Calculated properties

## SrY3In4 in P4/mmm, neutral Sr-on-Y antisite (site 3 of 3), 32-atom cell, from the pure elements
hybrid DFT (HSE06) results
remark: doubtful: it includes the strain energy of another functional's geometry
formation energy: 0.6 eV

## Sr2CdO3 in Imm2, #44, Sr_Cd[0], 30-atom supercell, referenced to the pure elements
DFT-PBEsol results
formation energy: -3.5 eV

## TiTa3NbC5 in Cm, #8, V_Ta[0] (site 3 of 3), 30-atom supercell, referenced to the pure elements
optB88-vdW results
remark: doubtful: it includes the strain energy of another functional's geometry
formation energy: 4.6 eV

## Ca4Y3ScTe8 in R-3m, neutral Y interstitial, 32-atom cell, from the pure elements
SCAN+rVV10 results
remark: doubtful: it includes the strain energy of another functional's geometry
formation energy: 2.7 eV

## La2Ni2GeAs in P-6m2, #187, Ge_As[0], 24-atom supercell, referenced to the pure elements
optB86b-vdW results
remark: doubtful: it includes the strain energy of another functional's geometry
formation energy: 1.1 eV

## Ba4PbSn3O12 in Im-3m, #229, Li_i[0], 40-atom supercell, referenced to the pure elements
hybrid DFT (HSE06) results
remark: doubtful: it includes the strain energy of another functional's geometry
formation energy: -0.1 eV

## In4PAs2Sb in P-42m, neutral Sb-on-As antisite, 32-atom cell, from the pure elements
r²SCAN+SOC results
remark: doubtful: it includes the strain energy of another functional's geometry
formation energy: 0.4 eV

## CaLa2SbN in P4/mmm, neutral O interstitial, 30-atom cell, from the pure elements
DFT (r2SCAN) results
formation energy: -3.8 eV

## Si2CGe in Cm, #8, V_Si[0] (site 3 of 8), 48-atom supercell, referenced to the pure elements
r²SCAN+D3(BJ)+SOC results
remark: doubtful: it includes the strain energy of another functional's geometry
formation energy: -1.2 eV

## Ag3In5Sn in Cm, #8, V_In[0] (site 2 of 5), 27-atom supercell, referenced to the pure elements
DFT (r2SCAN) results
formation energy: 0.4 eV

## Ba2ZrTiO6 in Fm-3m, #225, Cu_i[0], 30-atom supercell, referenced to the pure elements
r²SCAN+D3(BJ)-ATM results
formation energy: 4.8 eV

## Ac2SiBr2, neutral Br vacancy in a sheet, 35-atom cell, from the pure elements
DFT (r2SCAN) results
remark: doubtful
formation energy: 3.9 eV

## SrCaTi2O6 in I-42m, #121, V_Ti[0], 40-atom supercell, referenced to the pure elements
DFT (LDA) results
remark: doubtful: it includes the strain energy of another functional's geometry
formation energy: 16.2 eV

## KCa2O6I in R3, #146, Ca_I[0], 40-atom supercell, referenced to the pure elements
PET-OMat-S (machine-learned potential) results
formation energy: 2.6 eV

## CaAg2TeSe4 in Imma, #74, V_Ag[0] (site 1 of 2), 32-atom supercell, referenced to the pure elements
DFT (LDA) results
remark: doubtful: it includes the strain energy of another functional's geometry
formation energy: 0.8 eV

## Nb6CP2 in C2/m, #12, V_Nb[0] (15-fold site), 27-atom supercell, referenced to the pure elements
hybrid DFT (HSE06) results
remark: doubtful: it includes the strain energy of another functional's geometry
formation energy: 3.3 eV

## AuBiOS in Cmme, neutral Bi-on-S antisite, 32-atom cell, from the pure elements
PET-MAD-S 1.6 (machine-learned potential) results
remark: doubtful: the cell's symmetry or starting geometry may have kept it from a lower structure
formation energy: 2.5 eV

## YScN2 in P2/m, #10, V_N[0] (site 2 of 4), 24-atom supercell, referenced to the pure elements
DFT (r2SCAN) results
formation energy: 3.7 eV

## Ag7Cu2 in R-3, #148, Cu_i[0], Cu-rich environment, 36 atoms per supercell
DFT-PBEsol results
formation energy: 1.6 eV

## Pd8Au in I4/mmm, #139, Au_Pd[0] (next to 2 Au and 10 Pd), Au-rich environment, 27 atoms per supercell
BEEF-vdW results
remark: doubtful: it includes the strain energy of another functional's geometry
formation energy: 0.0 eV

## Pt3Ag2 in P1, #1, V_Ag[0] (site 2 of 4), Pt-rich environment, 30 atoms per supercell
SevenNet-l3i5 (machine-learned potential) results
formation energy: 1.0 eV

## CaPb4S5 in Immm, #71, Ca_Pb[0] (site 2 of 2), 30-atom supercell, referenced to the pure elements
DFT-PBEsol results
formation energy: -3.2 eV

## BaAgIn6 in P4/mmm, #123, V_Ba[0], 32-atom supercell, referenced to the pure elements
hybrid DFT (HSE06) results
remark: doubtful: it includes the strain energy of another functional's geometry
formation energy: 3.1 eV

## Ga6P3As2Sb in Cm, #8, V_As[0] (site 1 of 2), 36-atom supercell, referenced to the pure elements
hybrid DFT (HSE06) results
remark: doubtful: it includes the strain energy of another functional's geometry
formation energy: 3.3 eV

## Rh5Pt2 in I4/mmm, #139, V_Rh[0] (site 2 of 3), Rh-rich environment, 35 atoms per supercell
hybrid DFT (HSE06) results
remark: doubtful: it includes the strain energy of another functional's geometry
formation energy: 1.4 eV

## Fe3CoSi4 in R3, neutral Si-on-Co antisite, 32-atom cell, from the pure elements
AM05 results
remark: doubtful: it includes the strain energy of another functional's geometry
formation energy: 1.7 eV

## Ga2Al4AsSb5 in P3m1, #156, Ga_Al[0] (site 3 of 4), 36-atom supercell, referenced to the pure elements
hybrid DFT (HSE06) results
remark: doubtful: it includes the strain energy of another functional's geometry
formation energy: 0.3 eV

## La4CoSnBi in P21/m, neutral Sn vacancy, 28-atom cell, from the pure elements
hybrid DFT (HSE06) results
remark: doubtful: it includes the strain energy of another functional's geometry
formation energy: 3.1 eV

## In3Al2Sb5 in Cm, #8, V_Sb[0] (site 2 of 5), 30-atom supercell, referenced to the pure elements
DFT (LDA) results
remark: doubtful: it includes the strain energy of another functional's geometry
formation energy: 2.6 eV

## HfTi2Ge2 in P4/mbm, #127, C_i[0], 30-atom supercell, referenced to the pure elements
hybrid DFT (HSE06) results
remark: doubtful: it includes the strain energy of another functional's geometry
formation energy: 0.2 eV

## LaRhIn in P31m, #157, Rh_In[0], 27-atom supercell, referenced to the pure elements
DFT (r2SCAN) results
formation energy: 1.0 eV

## ScAl4N5 in I-4m2, neutral Sc vacancy, 50-atom cell, from the pure elements
MACE-MPA-0 (machine-learned potential) results
formation energy: 7.4 eV